Calculated properties

We ran PBE0@PBE on a neutral N interstitial (N$_{i}$) in AlN (36-atom simulation cell) (remark: doubtful) and found that its computed largest gap near E$_F$ is 2.449 eV. In the lab, undoped AlN (2H, P63mc) shows a band gap of 6.2 eV (direct).
When orthorhombic Mg$_{14}$SnSb (Amm2, no. 38) is calculated with PBEsol (remark: doubtful), the density of electronic states g(E) within roughly 0.4 eV on either side of the Fermi level is 0.383 states/eV per atom.
We ran MACE-MPA-0 (machine-learned potential) on orthorhombic CrTiHfN$_3$ (Imm2, no. 44) and found that its G$_H$ is 96.70 GPa, its Hill Young's modulus E$_H$ is 252.7 GPa, its Poisson's ratio ν$_H$ in the Hill approximation is 0.307, its longitudinal wave speed c$_L$ in a polycrystal is 6.258 km/s, its polycrystalline transverse sound velocity is 3.305 km/s and its Debye temperature from elastic constants is 510.3 K.
When the (010) surface of WMoGeSi3 (Amm2) (4.6 Å film) is calculated with PBEsol, the mean nearest-neighbor separation is 2.529 Å, the film thickness t from the outermost nuclear positions is 2.901 Å and the minimum interatomic distance is 2.497 Å.